Simulation summary

When an O atom (bonded to 2 Ga at 1.81 to 1.83 Å) (the higher in coupling of 2 such) in amorphous In-Ga oxide (In:Ga = 1:5) (defect-free, quenched sample 6) is calculated with DFT (r2SCAN) (remark: such values missed their lab check; a learned potential made the glass), the ¹⁷O quadrupolar coupling constant C_Q is 5.62 MHz and the electric-field-gradient (EFG) asymmetry η is 0.69.
We ran DFT (r2SCAN) on interstitial O in amorphous InGaZnO4 of low density (5.53 g/cm³) (at a site where it rests at charge 0 as a peroxide ion, with O bonded to Zn at 2.06 Å, Ga at 2.28 Å, In at 2.38 Å, and O bonded to Zn at 2.01 Å, In at 2.19 Å) (remark: a learned potential made the glass; not checked against measurements, and a related check on crystals missed; a single hole may be bound too weakly; one site in one model) and found that its (-1/0) charge transition level below the CBM is 0.69 eV, its (-2/-1) charge transition level below the CBM is 0.73 eV, its (-1/0) charge transition level above the VBM is 0.83 eV and its (-2/-1) charge transition level above the VBM is 0.80 eV.
We ran DFT (r2SCAN) on titanium aluminide (space group P4/mmm) (L1₀, uniaxial tension along [101], other stresses relaxed) (remark: run without spin, though a magnetic state lies lower at the highest stress) and found that its frequency of the softest non-translational phonon mode in a small supercell under 12.5% tensile strain (negative values denote imaginary modes) is 1.72 THz.
When a free-standing (011) film of 8 cation layers cut from monoclinic (P21/c) Hf0.5Zr0.5O2 (Hf and Zr in alternate planes, with 1 × (O replaced by 2 Cl) on each face per 38 Å² cell) is calculated with r2SCAN+rVV10 (remark: not checked against measurements), the mean bond length of Cl bound to 1 cation (at the face with the higher vacuum level) is 2.36 Å, the mean Bader charge of Cl bound to 1 cation (at the face with the higher vacuum level) is -0.63 e, the avg. Cl bond length (Cl CN = 2, higher-E_vac side) is 2.69 angstrom, the Bader charge averaged over Cl atoms bound to 2 cations on the face of higher vacuum level is -0.66 e, the avg. O bond length (O CN = 3, higher-E_vac side) is 2.10 angstrom and the Bader charge averaged over O atoms bound to 3 cations on the face of higher vacuum level is -1.30 e.
We ran r2SCAN+rVV10//rev-vdW-DF2 on solid Mg(C9H15BN)2 (C9H15BN has SMILES CC1=CB(N(C)C)C=C(C)[CH-]1) (molecular crystal in the P21/c structure, primitive cell of 2 formula units) (remark: the same calculation in rev-vdW-DF2 missed its lab check on differences between like compounds; melting and decomposition are ignored; a very soft mode may overstate the entropy and pressure) and found that its log10 of the vapor pressure in Pa at 25 °C is -4.7, its log10 of the vapor pressure in Pa at 100 °C is -0.1, its log10 of the vapor pressure in Pa at 150 °C is 2.0, its log10 of the vapor pressure in Pa at 200 °C is 3.7 and its sublimation point at 1 Torr is 426 K.
We ran DD-PBE0 on HSE06 geometries on Ga at a substitutional site paired with S at a substitutional site (Ga_Si–S_Si) in silicon (charge 0, spin 1/2, about C3v symmetry, nucleus: Si with 4 Si at 2.36 to 2.37 Å, 5.88 Å from the atom with the most spin, mean of 6 alike) (remark: probably depends on the cell's size; the isotropic part lacks core polarization) and found that its Si-29 contact hyperfine constant is -18.8 MHz and its ²⁹Si anisotropic hyperfine parameter b (with A∥ = a + 2b) is -0.50 MHz.
We ran PBEsol at r2SCAN's lattice on Si on the C site paired with substitutional Ti on the Si site (Si_C–Ti_Si) in 4H-silicon carbide (4H polytype, charge +3, Cs symmetry, local vibrational mode: the highest of 6, in a phonon gap) (remark: its lab check passed, but had no case like this; the ground state's spin is unsure) and found that its harmonic wavenumber ν̃ is 716 cm-1.
We ran r2SCAN+rVV10 on a C atom (bonded to O and Mo, and to N of the surface; one of 2 alike) of intact adsorbed Mo(CO)6 on β-Si3N4 (0001) surface without adsorbates (0.67 nm⁻² coverage) (remark: the surface is metastable, as it has a lower form; at best metastable, as a reacted form is lower) and found that its interatomic distance between bonded C and O atoms is 1.37 angstrom, its interatomic distance between bonded C and Mo atoms is 2.18 angstrom, its C–N(surf) bond length is 1.35 angstrom and its Δz above the uppermost heavy atom of the adsorbate-free surface is 0.8 angstrom.
When Nb diffusion along the (11-22)[1-100] symmetric tilt grain boundary in hcp Ru is calculated with DFT (r2SCAN) (remark: this method missed its lab check), the relative energy of substitutional Nb, referenced to the most stable Nb state there is 0.00 eV and the energy of the Nb–vacancy complex on Ru sites above the most stable Nb configuration there is 1.98 eV.
We ran r2SCAN+rVV10//rev-vdW-DF2 on the reaction MoCp2Cl2* + Si* → MoCp2Cl* + SiCl* on Mo(110) precovered with 11.4 Si per nm² (cell cross-section 1.75 nm^2) (remark: the same calculation in rev-vdW-DF2 missed its lab check on clean surfaces' barriers; the clean surface was searched harder than the layer; it binds differently on the clean surface; the clean surface's cell may differ in width) and found that its change in apparent activation energy relative to the clean surface, both measured from the gas phase is 2.05 eV.
We ran DFT (r2SCAN) on GaSb (space group F-43m) doped with 5.5×10²⁰ cm⁻³ Sn occupying 3.12% of the Sb sublattice (charge-neutral periodic doping, cell fixed to the undoped r2SCAN+rVV10 lattice, dopant site symmetry -43m) (remark: not checked against measurements) and found that its average distance from Sn to its nearest neighbors is 2.596 angstrom, its magnitude of the Sn off-centring from the lattice site is 0.00 angstrom and its mean undoped-host bond length at the substitution site is 2.643 angstrom.
We ran LAK on r2SCAN geometries on an O atom (bonded to 3 In; to 4 In without the defect; 3.92 Å from the defect) at an O vacancy with one H 2.7 Å away (charge -1; as H on metal; the missing O was bonded to 2 In and 1 Ga; the metals nearest to the vacant site are In at 1.5 Å, Ga at 1.7 Å, In at 2.9 Å, Zn at 3.2 Å and In at 3.3 Å) in amorphous oxide with a metal composition of In:Ga:Zn = 3:1:1 (remark: such values missed their lab check; a learned potential made the glass; metals trap two of the electrons, and in HSE06 such forms are almost never as stable as charge +1; includes a lasting rearrangement of the glass) and found that its ¹⁷O quadrupolar coupling constant C_Q is 3.44 MHz.
When substitutional Si on the Y site paired with interstitial O (Si_Y–O_i) in C-type yttria (global-minimum configuration found for each charge state) is calculated with DFT (r2SCAN) (remark: the pair may not be bound; not checked against measurements), the minimum eigenvalue of the elastic dipole tensor P(q = -3), electron chemical potential at the VBM (positive for a defect that expands the host) is 3.1 eV, the second-largest principal value of the elastic dipole tensor Pij at q = -3 with the Fermi level at the valence band edge (positive sign for expansion) is 7.0 eV and the highest elastic dipole principal value for the defect with charge -3, Fermi level at the top of the valence band (expansion positive) is 17.8 eV.
When a substrate-free HfO2 film 6 cation layers thick, cut parallel to the (010) plane of the antipolar Pbca crystal (10.0 × 5.2 × 5.0 Å cell setting, +1.5% equibiaxial strain, adsorbate-free) is calculated with one-shot HSE06 on r2SCAN+rVV10 orbitals and geometries (remark: not checked against measurements; it may have no barrier to the lower form; only metastable), the surface energy (mean of both faces, relative to the equally strained crystal) is 1.6 J/m² and the E − E_bulk(monoclinic P21/c, unstrained) is 492.4 meV per cation.
When substitutional Al on the Si site paired with a Li interstitial (Al_Si–Li_i) in low quartz (silica) (charge +1, spin 1/2, about C1 symmetry, nucleus: Li with 4 O at 1.93 to 2.00 Å, 1 Al at 2.58 Å and 1 Si at 2.59 Å, part of the defect, 3.8 Å from the atom with the most spin) is calculated with DD-PBE0 on HSE06 geometries (remark: HSE06, which gave the structure, may spread the hole too far), the isotropic HFCC of ⁷Li is -0.31 MHz, the ⁷Li dipolar hyperfine coupling T (A∥ = a_iso + 2T) is 0.53 MHz, the CQ(⁷Li) is 0.09 MHz and the net spin within the atom's Voronoi cell is 0.000 electrons.
When an O atom (neighbours Ga at 1.81 Å (which has 5 O), Ga at 1.87 Å (5 O), In at 2.05 Å (7 O)) in amorphous In-Ga mixed oxide with a molar In-to-Ga ratio of 1:2 (undefected host, quenched structure no. 1, broadening width 1 eV, energies corrected to reproduce the experimental peak in ZnO) is calculated with r2SCAN with half a core hole (remark: such values missed their lab check; a learned potential made the glass), the O K-edge onset energy (σ = 0.25 Mb) is 532.61 eV, the O K-edge XAS intensity-weighted average energy (IWAE, 528–548 eV) is 539.54 eV, the O K-edge XANES peak energy (peak 1 of 3) is 535.3 eV, the absorption peak position E_peak at the O K edge (peak 2 of 3) is 538.4 eV and the oxygen K-edge NEXAFS peak position (3rd peak out of 3) is 540.7 eV.